S at the Σ11 (113)[1-10] symmetric tilt grain boundary in fcc Rh (one solute atom per 0.84 nm²) was studied in RPBE (remark: the same calculation in r2SCAN missed its lab check), where its solute binding energy at the most stable site relative to a substitutional site in bulk Rh, negative if bound equals -0.64 eV.